{"compound": "HfVSi2C4", "space_group": "P3m1", "method": "SevenNet-0 (machine-learned potential)", "remark": "without LO-TO splitting", "highest zone-center phonon [cm⁻¹]": 816}